Calculated properties

TiCuZnGa in Pmmm / r2SCAN / energy of formation -0.28 eV per atom
Sr2LuSbO6 in C2/m / AM05 / energy of formation -2.78 eV per atom